First-principles data

Task: estimate the hybrid DFT (HSE06) result for triclinic Ba2HfZrSi2O10 (P-1, #2) (remark: doubtful: the cell and its end members may not have kept one structure).
Answer: ΔH_mix relative to BaHfSiO5 (C2/c) and BaZrSiO5 (C2/c) -0.154 meV per atom